First-principles data

Formula  Symmetry  Case  Functional  Ionization potential [eV]
BaCuCoF6  C2  (100) surface, 8.4 Å film  PBEsol  5.7
uranium dinitride (UN2)  Fm-3m  (1 1 1) slab, 9.0-Å-thick slab  mTASK  5.1
ordered AlP0.75As0.25  P3m1  (11-20) slab, 9.7-Å-thick slab  revTPSS  5.7
Ga2Si2O7  P21/c  (0 1 0) slab, 14.1-Å-thick slab  BEEF-vdW  8.0
Ge  P43212  (100) surface, 5.9 Å film, hydrogen-capped  rMS-RPBEl  5.1
FrLi2As  Pmmn  (0 1 0) slab, 14.1-Å-thick slab  r²SCAN  2.7
vanadium oxydifluoride (VOF2)  Imm2  2D sheet, 3-layer slab  HSE06+D3  9.0
cesium strontium chloride (CsSrCl3)  P4/mbm  (1 0 0) slab, 7.8-Å-thick slab  r2SCAN+D3(BJ)  7.0